- free-standing ZrO2 slab (parent phase: monoclinic P21/c, orientation: (-111), cation layers: 5), NH substituted for O on both faces, 2 per face per 44 Å² cell: r2SCAN+rVV10 (remark: not checked against measurements) surface stress along the 6.76 Å cell edge (tensile positive) 2.71 N/m, surface stress σs perpendicular to the 6.76 Å cell vector (negative if compressive) 2.64 N/m, absolute in-plane shear surface stress parallel to the 6.76 Å cell edge 0.11 N/m